Computed values

Within PBE0-D3(BJ)//ωB97X-D3(BJ), the gas-phase dissociation GePhCl3 → GeCl3 + Ph (remark: not checked against measurements) is found to have a D_0 of 3.61 eV.